Calculated properties

Crystal  Space group  Functional  Result
Ag₃B₂  P1̄  DFT (r2SCAN)  crystal density 8.60 g/cm³; energy relative to competing phases 65 meV/atom; cohesion energy 4.13 eV atom⁻¹; N(E_F) 0.18 per eV per atom
AgCd₂InS₄  Pmn2₁  r2SCAN+rVV10  ΔH_f -0.67 eV atom⁻¹
Cr₃RuN  Pm3̄m  DFT (r2SCAN)  crystal density 7.63 g/cm³; cohesion energy 4.46 eV atom⁻¹; N(E_F) 0.93 per eV per atom
LiHoCdP₂  P3m1  DFT (r2SCAN)  crystal density 5.73 g/cm³; energy relative to competing phases 42 meV/atom
Cr₃SnN  P4̄m2  DFT (r2SCAN)  modulus of rigidity 45 GPa; elastic modulus 119 GPa
Bi₂Sb₂TeSe₅  P2₁/m  hybrid DFT (HSE06)  calculated energy band gap 1.05 eV
FeMoO₄  P2₁  r2SCAN+U  max. atomic moment 3.90 μ_B; net magnetization 0.18 T; energy of the lowest non-ferromagnetic order relative to the ferromagnetic state -84.5 meV per magnetic atom
G-La₂Si₂O₇  P2₁/c  hybrid DFT (HSE06)  calculated energy band gap 6.94 eV
MgCN₂  Cmcm  hybrid DFT (HSE06)  calculated lowest direct bandgap 4.83 eV
CaCr₂Se₄  Fd3̄m  r2SCAN+rVV10 fit to orders, Monte Carlo  Curie temperature from energy mapping 224 K
Mg₃TiO₄  P3̄m1  r2SCAN+U  crystal density 3.96 g/cm³; energy relative to competing phases 60 meV/atom
Zn₅O₄  Pmc2₁  DFT (r2SCAN)  volume 12.3 Å3/atom